Task: estimate the RPBE at r2SCAN's lattice result for the tellurium–beryllium complex (Te<sub>Sb</sub>–Be<sub>Ga</sub>) in GaSb (gallium antimonide) (q = 0, C3v).
Answer: ⟨d(Be–Sb)⟩ (defect Be, 3 neighbors, 64-site cell, 1 k-point) 2.457 Å